VAu₃ (R-3m) by PBEsol+SOC → net magnetic moment μ 0.84 Bohr magnetons per atom
TiMn2Ga (Fm-3m), on the lattice of WMn2Ga by DFT (LDA) → net magnetic moment μ 0.71 Bohr magnetons per atom